With rev-vdW-DF2//r2SCAN+rVV10, we obtain for the ligand transfer Cl* + Zn(CH3)2 → CH3* + ZnCl(CH3), which hands CH3 to a top Hf atom (originally bonded to 4 O and 3 Cl) on Cl-terminated (-111) surface of monoclinic HfO₂ with 9.2 Cl atoms per nm² (1.31 nm² surface cell) (remark: r2SCAN+rVV10 missed its lab check on barriers; includes the strain of a crowded layer; the product has a lower form) an overall barrier height with desorption, max(Ej − Ei) for state j after state i of 1.64 eV.